| formula | space group | method | volume [Å³/atom] |
|---|---|---|---|
| orthorhombic strontium molybdenum oxide SrMo2O7 | Cmme | r2SCAN | 17.4 |